DFT results

With MACE-MPA-0 (machine-learned potential), we obtain for Mo3Rh2Co (space group P-6m2) an elastic constant C44 of 81.63 GPa, a Poisson's ratio (Hill average) of 0.340, a longitudinal speed of sound in a polycrystal of 5.979 km/s, a transverse speed of sound in a polycrystal of 2.945 km/s and an elastic Debye temperature of 405.7 K.

With DFT-LDA, we obtain for AgSn2 (space group #58) a density of states within about 0.2 eV of the Fermi level of 0.397 states/eV per atom.